Calculated properties

DFT-r2SCAN run on monoclinic TaMn7Ni8As8 (No. 6) finished: formation energy = -0.40 eV per atom
DFT-r2SCAN run on Cs3LiGe4 (Pnma) finished: formation energy = -0.34 eV per atom
DFT-r2SCAN run on SrCu3 (R-3m) finished: formation energy = -0.06 eV per atom
DFT-r2SCAN run on tetragonal SrCdHf2O6 (No. 137) finished: formation energy = -3.22 eV per atom
r²SCAN+rVV10 run on orthorhombic TbTiTaN4 (No. 61) finished: formation energy = -1.73 eV per atom
DFT-r2SCAN run on cubic V3Si finished: formation energy = -0.51 eV per atom [observed: formation enthalpy = -154.9 kJ/mol (cubic)]
r²SCAN+U run on monoclinic Fe2Si2O7 (No. 12) finished: formation energy = -2.43 eV per atom
r²SCAN+U run on rhombohedral TlFeO2 (No. 167) finished: formation energy = -1.35 eV per atom
r²SCAN+rVV10 run on monoclinic RuWO6 (No. 3) finished: formation energy = -1.60 eV per atom
r²SCANh run on cubic Na2UO4 (No. 227) finished: formation energy = -2.46 eV per atom [observed: Na2UO4 (α, Pbam): formation enthalpy = -1897.7 kJ/mol (298 K, recommended average of five determinations, solution calorimetry)]
DFT-r2SCAN run on rhombohedral YMg3N3 (No. 148) finished: formation energy = -1.05 eV per atom
DFT-r2SCAN run on CuMoO4-III finished: formation energy = -1.66 eV per atom [observed: formation enthalpy = -225 kcal/mol (298 K)]
r²SCANh run on monoclinic NaCa6Ni3O12 (No. 5) finished: formation energy = -2.31 eV per atom
DFT-r2SCAN run on YAg2ScO4 (P-3m1) finished: formation energy = -2.45 eV per atom
DFT-r2SCAN run on orthorhombic Sc4ZrN2 (No. 36) finished: formation energy = -1.12 eV per atom
r²SCAN+rVV10 run on trigonal Pt2ZrSe4 (No. 164) finished: formation energy = -0.85 eV per atom
r²SCAN+U run on monoclinic BiFeO3 (No. 7) finished: formation energy = -1.53 eV per atom
r²SCAN+rVV10 run on orthorhombic Cu2RuTe3 (No. 31), spin polarisation off finished: formation energy = -0.18 eV per atom
DFT-r2SCAN run on tetragonal La2MnRuP2O2 (No. 115) finished: formation energy = -2.17 eV per atom
r²SCAN+rVV10 run on orthorhombic Pd2SnBi2 (No. 58) finished: formation energy = -0.32 eV per atom
DFT-r2SCAN run on ZrSbAs (P2/m) finished: formation energy = -0.82 eV per atom
DFT-r2SCAN run on tetragonal V3S (No. 133) finished: formation energy = -0.63 eV per atom
r²SCAN+rVV10 run on monoclinic ZrTa2O7 (No. 15) finished: formation energy = -3.31 eV per atom
DFT-r2SCAN run on monoclinic Al3O4 (No. 12) finished: formation energy = -3.07 eV per atom
r²SCAN+rVV10 run on BiGaO3 (Pcca) finished: formation energy = -1.73 eV per atom
r²SCAN+rVV10 run on hexagonal Cr3TeSe2 (No. 194) finished: formation energy = -0.55 eV per atom
DFT-r2SCAN run on tetragonal TaVWCrAgAl (No. 99) finished: formation energy = -0.11 eV per atom
DFT-r2SCAN run on orthorhombic TaCo3 (No. 51) finished: formation energy = 0.00 eV per atom
DFT-r2SCAN run on orthorhombic NiInGe (No. 64) finished: formation energy = -0.15 eV per atom
r²SCAN+U run on trigonal Sr4NiO5 (No. 164) finished: formation energy = -2.52 eV per atom
DFT-r2SCAN run on orthorhombic ErFe3N4 (No. 31) finished: formation energy = -0.57 eV per atom
r²SCAN+U+rVV10 run on monoclinic Ni2SnO5 (No. 15) finished: formation energy = -1.27 eV per atom